{"formula": "Zn3TeSe2", "sg": "Cc", "xc": "HSEsol", "remark": "the crystal is unstable", "reaction energy for release of solid selenium [eV per Se atom]": 1.682}
{"formula": "Ga2TeSe2", "sg": "I41md", "xc": "r²SCAN", "reaction energy for release of solid selenium [eV per Se atom]": 0.83, "first-step mass loss due to Se release [%]": 18.6}
{"formula": "TlKSiSe3", "sg": "C2/m", "xc": "r²SCAN", "reaction energy for release of solid selenium [eV per Se atom]": 0.95, "first-step mass loss due to Se release [%]": 7.8}
{"formula": "MgAg2SiSe3S", "sg": "Cm", "xc": "r²SCAN", "remark": "the crystal is unstable", "reaction energy for release of solid selenium [eV per Se atom]": 0.11}